With PBEsol at r2SCAN's lattice, we obtain for N on O's site next to a vacancy of O in beta-Ga2O3 [C2/m] (charge -1, at a 4-fold site of O and a 3-fold site of O, C1 symmetry, local vibrational mode: the only one, mainly a stretch of Ga-N) (remark: its lab check passed, but had no case like this; may lie within the host's longitudinal optical band) a wave number within the harmonic approximation of 821 cm-1. Calculations on the Si_C defect in 4H-SiC (4H polytype, charge 0, C3v symmetry, local vibrational mode: the highest of 2, mainly a stretch of Si-Si, in a phonon gap) with HSE06 at r2SCAN's lattice (remark: its lab check passed, but had no case like this) yield a wave number within the harmonic approximation of 679 cm-1. With RPBE at r2SCAN's lattice, we obtain for Sb on Si's site next to interstitial O in diamond cubic Si [Fd-3m] (charge +1, C1 but nearly Cs symmetry, local vibrational mode: the highest of 2, an asymmetric Si-O-Si stretch) an ω_harm (64-site cell, 1 k-point) of 1087 cm-1. With PBEsol at r2SCAN's lattice, we obtain for the Zn_Ga-O_P complex in zinc blende GaP (charge 0, C3v symmetry, local vibrational mode: the highest of 2, 2-fold degenerate) (remark: may lie within the host's longitudinal optical band) an ω_harm (64-site cell, 1 k-point) of 411 cm-1.